gaseous TiCl4(py)⁺, doublet, cation of: tetrachloro(pyridine)titanium by ωB97X-D3(BJ) => Hirshfeld charge on the Ti atom 0.44 e, least positive Hirshfeld charge on one Cl atom -0.02 e, most positive Hirshfeld charge on one Cl atom 0.08 e, Hirshfeld charge on the pyridine ligand 0.47 e, Hirshfeld spin population on the Ti atom 0.01, lowest Hirshfeld spin population on one Cl atom 0.00